IrCo2Ni (P-6m2), (11-20) surface, 3.9 Å film
functional: PBEsol+DMFT
calculated band gap Eg: 0.0 eV